HSE06 predicts that the Al-Cl pair (Al(Zr)–Cl(O)) in monoclinic zirconium dioxide (P2_1/c) (charge -1, spin 1/2, on the O site with 3 Zr at a mean 2.09 Å, about C1 symmetry, nucleus: Cl with 1 Al at 2.33 Å and 2 Zr at 2.52 to 2.53 Å, part of the defect, 2.52 Å from the atom with the most spin) has an eQV_zz/h for ³⁵Cl of -15.4 MHz, an asymmetry parameter η of 0.78, a Voronoi atomic spin population ρ of 0.010 electrons and a d-orbital spin population in the atom's PAW sphere of 0.002 electrons.